Simulation summary

According to r2SCAN+rVV10, a short-circuited W(110)/Hf₀.₅Zr₀.₅O₂(001)/W(110) capacitor with a polar Pca2_1 film (8 cation planes thick, ordered alloy, bcc W strained to fit the film, abrupt single-domain model, polarization counted from cubic fluorite, with 1/2 F added for each outermost cation at its top interface, polarized away from the top interface, at the interface that the polarization points toward) (remark: not checked against measurements) has a 2D density of O(film)···W(electrode) close contacts of 8.8 per nm², a smallest interatomic separation between film-side O and electrode-side W of 2.02 angstrom, an average contact length d_avg from oxygen in the film to tungsten in the electrode of 2.10 angstrom, a 2D density of Zr(film)···W(electrode) close contacts of 15.1 per nm², a smallest interatomic separation between film-side Zr and electrode-side W of 2.81 angstrom and an average contact length d_avg from zirconium in the film to tungsten in the electrode of 3.25 angstrom.